Simulation summary

SevenNet-0 (machine-learned potential) predicts that K2NaNF6 [Fm-3m] has an energy of formation of -1.60 eV per atom.

PET-OMat-S (machine-learned potential) predicts that Be4 Hg2 Se3 Te3 [P3m1] (remark: without LO-TO splitting) has a top optical phonon of 547 cm⁻¹.

PBEsol predicts that Co2 Fe1 Mn1 Ni4 [Pmm2] has a volume of 10.7 Å³ per atom.

PBEsol gives Ge2 S1 Sn1 Te2 [P-3m1] (at 2 GPa) a volume of 24.1 Å³ per atom.

HISS predicts that Au3 Sn1 [Pmmn] has a density of states within about 0.2 eV of the Fermi level of 0.242 states/eV per atom.

PBEsol gives Cd2 Mg1 Zn6 [C2/m] a volume of 16.7 Å³ per atom.

r2SCAN predicts that ZnTl3AsSe4 [P1] (+0.5% biaxial strain in the (001) plane) has a volume of 29.4 Å³ per atom.

r2SCAN gives Cd1 Cs1 F5 Rb2 [Immm] a mean electron mass of 0.50 electron masses.

HSE06 predicts that Ca1 La5 S8 [I-4] has an energy of formation of -2.39 eV per atom.

PBEsol gives Nb1 Pd6 Ta1 [P-6m2] a density of states within about 0.2 eV of the Fermi level of 0.523 states/eV per atom.

mBJ gives B6As5Sb [Pm] a calculated smallest direct gap of 1.528 eV.

GFN1-xTB (tight binding) predicts that Pt7 Si1 [Fm-3m] has an elastic constant C11 of 198.2 GPa, an elastic constant C12 of 169.0 GPa and an elastic constant C44 of -14.20 GPa.

LDA predicts that Cl3 Cs1 Hf1 [P6_3/mmc] has a calculated band gap of 0.00 eV.

HSE06 gives Pd1 Pt1 Ta6 [Pm-3] a density of states within about 0.2 eV of the Fermi level of 0.705 states/eV per atom.

PBEsol+D3(BJ)-ATM predicts that C1 O2 [P4_2/mnm] (at 2 GPa) has a calculated smallest direct gap of 7.197 eV.

r2SCAN predicts that RbTlLi2Cd2Te4 [C222] (remark: without LO-TO splitting) has a top optical phonon of 302 cm⁻¹.